Calculated properties

Compound  Theory  Remark  Bond dissociation energy at 0 K [eV]
TaO(NH2)2(g) dissociating to TaO(NH2)(g) and NH2(g)  ωB97M-V//ωB97X-D3(BJ)  not checked against measurements; spin-contaminated  4.61
gas-phase dissociation Zn(EtCp) → Zn + EtCp  ωB97M-V//ωB97X-D3(BJ)  not checked against measurements  0.55
the gas-phase dissociation BMe2Br → BMeBr + CH3  PBE0-D3(BJ)//ωB97X-D3(BJ)  not checked against measurements  4.36
gas-phase dissociation ZnCl2(PMe3) → ZnCl2 + PMe3  r²SCAN-D4//ωB97X-D3(BJ)  not checked against measurements  1.14
the gas-phase dissociation ZnMe(StBu) → Zn(StBu) + CH3  ωB97M-V//ωB97X-D3(BJ)  not checked against measurements  3.15
gas-phase dissociation ZnMe(OSiH3) → ZnMe + SiH3O  B2GP-PLYP-D3(BJ)//ωB97X-D3(BJ)  not checked against measurements  4.75
gas-phase dissociation SiH2(tBu) → SiH2 + tBu  B2GP-PLYP-D3(BJ)//ωB97X-D3(BJ)  not checked against measurements  2.39
gas-phase diatomic AsH dissociating to As + H  CCSD(T)//ωB97X-D3(BJ)  not checked against measurements  2.69
the gas-phase dissociation GeMe3(CF3) → GeMe2(CF3) + CH3  PBE0-D3(BJ)//ωB97X-D3(BJ)  not checked against measurements  3.39
gas-phase dissociation GeH3(vinyl) → GeH2(vinyl) + H  r²SCAN-D4//ωB97X-D3(BJ)  not checked against measurements  3.36
W(NH2)(g) dissociating to W(g) and NH2(g)  r²SCAN-D4//ωB97X-D3(BJ)  not checked against measurements; includes a large, rough spin-orbit shift; a ground state's spin is unsure  3.31
YCl3(C2H4)(g) dissociating to YCl3(g) and C2H4(g)  CCSD(T)//ωB97X-D3(BJ)  not checked against measurements  0.81
gas-phase dissociation AlH2Et → AlH2 + C2H5  PBE0-D3(BJ)//ωB97X-D3(BJ)  not checked against measurements  3.07
reaction AlF(OH)2(g) → Al(OH)2(g) + F(g)  r²SCAN-D4//ωB97X-D3(BJ)  not checked against measurements  6.58
reaction HfOCl2(g) → HfCl2(g) + O(g)  B2GP-PLYP-D3(BJ)//ωB97X-D3(BJ)  not checked against measurements; spin-contaminated  7.35
reaction CuCl(CO)(g) → Cu(CO)(g) + Cl(g)  CCSD(T)//ωB97X-D3(BJ)  not checked against measurements  5.21